Calculated properties

Pd5InGe (space group P4/mmm), Au substituting for Pd (12-fold site), 1 in 20 by DFT-PBEsol => density of states within about 0.4 eV of the Fermi energy 0.319 states/eV per atom
Zr3RhNiAuZn3 (space group P3) by hybrid DFT (HSE06) => density of states within about 0.4 eV of the Fermi energy 0.527 states/eV per atom
IrPdGe2 (space group Pmn2_1), neutral B at an interstitial site, 32-atom cell by DFT-PBEsol => density of states within about 0.4 eV of the Fermi energy 0.291 states/eV per atom
Hf3Rh2CuGaAl2 (space group Cm), neutral Hf vacancy (site 2 of 2), 27-atom cell by r2SCAN+SOC => density of states within about 0.4 eV of the Fermi energy 0.454 states/eV per atom
Zr6NO (space group R-3), Se substituting for N, 1 in 4 by DFT (r2SCAN) => density of states within about 0.4 eV of the Fermi energy 0.589 states/eV per atom
Y3Zn2Al3 (space group Cmcm), neutral Y vacancy (next to 5 Al, 6 Y and 4 Zn), 48-atom cell by DFT-PBEsol => density of states within about 0.4 eV of the Fermi energy 0.661 states/eV per atom
BaCaCu2Si2 (space group P-3m1), Bi substituting for Si, 1 in 8 by DFT-PBEsol (remark: doubtful) => density of states within about 0.4 eV of the Fermi energy 0.578 states/eV per atom
rock-salt indium monoarsenide, neutral In vacancy, 32-atom cell by HSE12s => density of states within about 0.4 eV of the Fermi energy 0.492 states/eV per atom
TiVAl2 (space group P4/mmm), Nb substituting for Ti, 1 in 9 by DFT (r2SCAN) => density of states within about 0.4 eV of the Fermi energy 0.680 states/eV per atom
NaPd3Si2 (space group Imm2), neutral Si vacancy (site 1 of 2), 36-atom cell by DFT (r2SCAN) => density of states within about 0.4 eV of the Fermi energy 0.266 states/eV per atom
Sr2Cu4AsSb3 (space group P-4m2), neutral Cu vacancy (site 2 of 3), 30-atom cell by DFT-PBEsol => density of states within about 0.4 eV of the Fermi energy 0.328 states/eV per atom
HfNi7Mn8 (space group I4/mmm), close pair by DFT (r2SCAN) => density of states within about 0.4 eV of the Fermi energy 0.466 states/eV per atom, spin polarization ratio near the Fermi energy -24.64 %, total spin magnetic moment of the cell 70.53 μ_B, highest spin magnetic moment among all atomic sites 3.881 μ_B, pair interaction energy (negative = attractive) -0.467 eV